Computed values

Within PBE+SOC, trigonal Pb<sub>2</sub>SiGeSn<sub>2</sub> (space group P3m1, trigonal) (remark: doubtful: it includes the strain energy of another functional's geometry) is found to have an energy of mixing from Si3GeSn2 and Pb3GeSn2 in the P3m1 structure of 71.74 meV/atom.